Computed values

r2SCAN meta-GGA predicts that Sr2NpTiO6 (C2/m) has an electron mass (along b) of 1.5 m_e, an electron mass (along c) of 2.0 m_e and an electron mass (normal to the bc plane) of 24 m_e.

r2SCAN meta-GGA gives CuZnGe2O6 (C2/c) an electron mass (at 24° from [101]) of 4.9 m_e, an electron mass (along b) of 6.6 m_e and an electron mass (at 11° from [10−1]) of 14 m_e.

r2SCAN meta-GGA predicts that Na4CeTb3S8 (R-3m) has an electron mass (in the ab plane) of 0.62 m_e and an electron mass (along c) of 0.82 m_e.

r2SCAN+rVV10 predicts that C6H13NO4 (P2/c) has an electron mass (along c) of 3.4 m_e, an electron mass (normal to the bc plane) of 14 m_e and an electron mass (along b) of 39 m_e.

r2SCAN+U predicts that InCrVF6 (P312) has an electron mass (in the ab plane) of 3.4 m_e and an electron mass (along c) of 2.2 m_e.

r2SCAN+rVV10 predicts that K4Y3NpS8 (R-3m) has an electron mass (in the ab plane) of 0.49 m_e and an electron mass (along c) of 0.77 m_e.

r2SCAN+rVV10 gives Cs2K3H5 (C2/m) an electron mass (at 12° from [10−1]) of 0.50 m_e, an electron mass (at 11° from [101]) of 0.59 m_e and an electron mass (along b) of 0.64 m_e.

r2SCAN+rVV10 predicts that HgCdAsBr (Pmma) has an electron mass (along b) of 0.13 m_e, an electron mass (along a) of 0.21 m_e and an electron mass (along c) of 0.29 m_e.

r2SCAN meta-GGA gives Li3CuAl2O6 (C2/m) an electron mass (along a) of 3.4 m_e and an electron mass (along b) of 5.3 m_e.

r2SCAN meta-GGA predicts that ErAl3C3 (P63/mmc) has an electron mass (in the ab plane) of 0.26 m_e and an electron mass (along c) of 0.60 m_e.

r2SCAN+rVV10 predicts that Na3LaAc2Te6 (C2/m) has an electron mass (at 18° from [101]) of 0.46 m_e, an electron mass (along b) of 0.48 m_e and an electron mass (at 23° from [10−1]) of 0.52 m_e.

r2SCAN meta-GGA predicts that Y5As2O10Cl (C2/m) has an electron mass (at 5° from the normal to the ab plane) of 0.94 m_e, an electron mass (along b) of 1.4 m_e and an electron mass (at 5° from a) of 4.8 m_e.

r2SCAN+rVV10 predicts that ThP2O6F2 (P-3m1) has an electron mass (in the ab plane) of 6.6 m_e and an electron mass (along c) of 11 m_e.

r2SCAN+rVV10 gives KInPu2Cl8 (P2/m) an electron mass (normal to the bc plane) of 9.8 m_e and an electron mass (along b) of 11 m_e.

r2SCAN meta-GGA gives Na4Sc3AlS8 (R-3m) an electron mass (in the ab plane) of 0.37 m_e and an electron mass (along c) of 7.3 m_e.

r2SCAN+rVV10 gives RbBa4P3O (I4/mcm) an electron mass (in the ab plane) of 0.84 m_e and an electron mass (along c) of 3.9 m_e.

r2SCAN+rVV10 predicts that C4H10BN3 (P21/c) has an electron mass (at 16° from [101]) of 4.5 m_e, an electron mass (at 10° from [10−1]) of 6.4 m_e and an electron mass (along b) of 8.0 m_e.

r2SCAN+rVV10 predicts that Rb2CuI2Cl2 (Cmce) has an electron mass (along b) of 5.0 m_e and an electron mass (along c) of 5.3 m_e.

r2SCAN+rVV10 predicts that GdFe(CN)6·4H2O (Cmcm) has an electron mass (along c) of 2.1 m_e, an electron mass (along a) of 2.4 m_e and an electron mass (along b) of 14 m_e.

r2SCAN meta-GGA gives RbYbO2 (R-3m) an electron mass (in the ab plane) of 10 m_e and an electron mass (along c) of 44 m_e.

r2SCAN meta-GGA predicts that LiCd2GaO4 (I-4) has an electron mass (in the ab plane) of 0.28 m_e and an electron mass (along c) of 0.29 m_e.

r2SCAN meta-GGA gives Eu2TiO5 (Pnma) an electron mass (along b) of 19 m_e and an electron mass (along c) of 29 m_e.

r2SCAN+rVV10 predicts that Cu2AsBr5 (P1) has an electron mass (at 14° from [011]) of 0.61 m_e, an electron mass (at 14° from the normal to the bc plane) of 2.7 m_e and an electron mass (at 5° from [01−1]) of 20 m_e.

r2SCAN meta-GGA predicts that Y2AgF7 (R-3m) has an electron mass (in the ab plane) of 0.67 m_e and an electron mass (along c) of 2.2 m_e.